DFT results

rSCAN gives monoclinic Cs2BaCd2Se4 (space group C2/m) (remark: doubtful: it includes the strain energy of another functional's geometry) a formation energy of -1.35 eV atom⁻¹.
DFT-PBEsol predicts that NpAsTe (space group P4/nmm) (+2% uniaxial strain along [001]) has an average lateral strain of -0.598 %.